DFT results

Formula	Symmetry	expt.	Functional	Result
Au4AlSn5 intermetallic	P3m1, no. 156	-	r²SCAN	ΔEf -0.1 eV atom⁻¹
delafossite AgCrO2	R-3m	density = 6.63 g/cm³ (delafossite type)	r2SCAN+U	ρ 6.66 g cm⁻³
calcium manganese oxide (Ca2Mn3O8)	C2/m, no. 12	-	HSE	spin-alignment-induced bandgap narrowing in HSE06 0.10 eV; HSE06 electronic gap with all magnetic moments aligned parallel 3.34 eV
LuPdAl intermetallic	P-62m, no. 189	-	GGA-PBEsol	ΔEf -0.9 eV atom⁻¹